HSE06//r²SCAN+rVV10 gives α-quartz SiO₂(0001) terminated by 9.7 geminal silanols per nm², after OH → Cl exchange of 6.3 per nm² (surface unit cell of 1.44 nm²) (remark: a rebuilt layer, which a real surface needn't reach) an energy of the highest occupied electronic state in the slab's upper half, with the vacuum level at zero of -9.06 eV and a LUMO energy of the top half of the slab with respect to the vacuum level of -1.39 eV.
HSE06//r²SCAN+rVV10 gives the (010) surface of α-MoO₃ with 7.0 HF per nm² adsorbed on the clean surface (surface unit cell of 1.29 nm²) (remark: a rebuilt layer, which a real surface needn't reach; the slab may be too thin) an energy of the highest occupied electronic state in the slab's upper half, with the vacuum level at zero of -9.52 eV and a LUMO energy of the top half of the slab with respect to the vacuum level of -5.85 eV.
HSE06//r²SCAN+rVV10 predicts that β-Si3N4(10-10) with 4.5 NH2 and 4.5 NH per nm² (1.32 nm² cell) has an energy of the highest occupied electronic state in the slab's upper half, with the vacuum level at zero of -5.43 eV and a LUMO energy of the top half of the slab with respect to the vacuum level of -0.76 eV.
r²SCAN+rVV10 predicts that Ge(110):H, one H on each top Ge atom, after substituting Cl for 0.7 H per nm² (surface unit cell of 1.36 nm²) (remark: this method missed its lab check on level shifts) has an energy of the highest occupied electronic state in the slab's upper half, with the vacuum level at zero of -4.67 eV and a LUMO energy of the top half of the slab with respect to the vacuum level of -3.64 eV.
HSE06//r²SCAN+rVV10 predicts that H-saturated Si(111) (one H bonded to each top Si atom) after 1.7 HCl per nm² have been adsorbed (surface unit cell of 1.15 nm²) (remark: a rebuilt layer, which a real surface needn't reach; r2SCAN+rVV10 missed its lab check on level shifts) has an energy of the highest occupied electronic state in the slab's upper half, with the vacuum level at zero of -5.49 eV and a LUMO energy of the top half of the slab with respect to the vacuum level of -3.69 eV.
HSE06//r²SCAN+rVV10 predicts that initially bare 4H-SiC(11-20), after adsorbing 14.9 F per nm² (1.07 nm² cell) (remark: a rebuilt layer, which a real surface needn't reach; r2SCAN+rVV10 missed its lab check on level shifts) has an energy of the highest occupied electronic state in the slab's upper half, with the vacuum level at zero of -7.28 eV and a LUMO energy of the top half of the slab with respect to the vacuum level of -6.04 eV.
r²SCAN+rVV10 predicts that diamond(111), with one H on each top C atom, after replacing 18.3 H per nm² by Cl (surface unit cell of 0.88 nm²) (remark: a rebuilt layer, which a real surface needn't reach; this method missed its lab check on level shifts) has an energy of the highest occupied electronic state in the slab's upper half, with the vacuum level at zero of -5.93 eV and a LUMO energy of the top half of the slab with respect to the vacuum level of -5.27 eV.
r²SCAN+rVV10 predicts that initially bare tetragonal SrTiO3(001), SrO-ended, after adsorbing 0.8 HF per nm² (1.21 nm² cell) has an energy of the highest occupied electronic state in the slab's upper half, with the vacuum level at zero of -4.65 eV and a LUMO energy of the top half of the slab with respect to the vacuum level of -2.15 eV.